First-principles data

Task: estimate the r2SCAN result for O2 Sb2 Se1 (I4/mmm, No. 139).
Answer: heat of formation -0.93 eV atom⁻¹

Q: What does HSE06 give for Al1 Hf1 Se1 (P4/nmm, No. 129)?
A: The heat of formation is -0.87 eV atom⁻¹.

Q: What does r2SCAN give for N8 Si1 Sn5 (Pm, No. 6) (remark: doubtful: the cell and its end members may not have kept one structure)?
A: The mixing energy relative to Si₃N₄ and Sn₃N₄ in the P63/m structure is 78.04 meV per atom.

Q: What does HSE06 give for Cd3 Cu2 Fe1 O6 (C2/m, No. 12)?
A: The calculated bandgap is 0.00 eV.

Q: What does r2SCAN give for AlB2-type ScZn₂ (-2% biaxial strain in the (0001) plane)?
A: The lattice constant a is 4.221 Å, the cell parameter along the c axis is 3.243 Å, the density is 5.832 g/cc, the average distance from each atom to its closest neighbor is 2.600 Å, the shortest center-to-vertex distance in the Zn coordination polyhedron is 2.437 Å and the first-shell Zn bond distance (max.) is 2.437 Å.

Task: estimate the LDA result for Cl2 O2 Sc1 V1 (Pmm2, No. 25) (remark: doubtful: it includes the strain energy of another functional's geometry).
Answer: mixing energy relative to ScOCl and VOCl in the Pmmn structure 23.52 meV per atom

Q: What does GFN1-xTB (tight binding) give for 3R-molybdenum diselenide (-2% uniaxial strain along [11-20]) (remark: doubtful: it relaxed to a cell whose proportions differ from the given one's by over 8%)?
A: The E(ε) − E(0) is 3.102 meV per atom and the tension-positive uniaxial stress is -2.529 GPa.

Q: What does DD-RSH-CAM give for Hf3 O8 Sn1 (P4̄3m, No. 215)?
A: The calculated direct gap Eg,dir is 6.799 eV.

Q: What does mBEEF give for Zn4SSe2Te (Pmm2)?
A: The average electron effective mass is 0.15 m₀.

Q: What does PBEsol give for Ba1 Ga2 Ge1 Zn1 (I4̄m2, No. 119)?
A: The compression modulus is 56 GPa.

Q: What does r2SCAN give for Al2 B2 N5 Y1 (Imm2, No. 44)?
A: The frequency of the lowest Γ-point optical mode (negative values denote imaginary frequencies) is -157.3 cm^-1.

Q: What does PBEsol give for LuAlNb2O8 (Cm)?
A: The calculated bandgap is 3.15 eV.

Task: estimate the PBEsol result for Al1 B1 P2 (P4̄m2, No. 115).
Answer: frequency of the lowest Γ-point optical mode (negative values denote imaginary frequencies) 178.5 cm^-1, direction-averaged lattice contribution to the thermal conductivity at 300 K 87.92 W/m-K, lattice contribution to the thermal conductivity normal to the c axis at 300 K 93.93 W/m-K, κL along the c axis at 300 K 75.91 W/m-K and mean phonon thermal conductivity κph at 300 K, excluding phonon-isotope scattering 89.16 W/m-K

Q: What does PET-OMat-S (machine-learned potential) give for Bi2 Ca1 S4 (Cmcm, No. 63) (remark: without LO-TO splitting)?
A: The highest phonon wavenumber at q = 0 (without LO–TO splitting) is 279 cm^-1.

Task: estimate the r2SCAN+D3(BJ) result for α-quartz GeO2 (P3121) (-3% biaxial strain in the (0001) plane).
Answer: E(ε) − E(0) 6.110 meV per atom and average in-plane normal stress (+ tensile, − compressive) -2.564 GPa

Q: What does PET-MAD-S 1.6 (machine-learned potential) give for Al1 In2 N3 (P3̄m1, No. 164) (+1.6% biaxial strain in the (0001) plane)?
A: The V/N is 11.4 Å3/atom.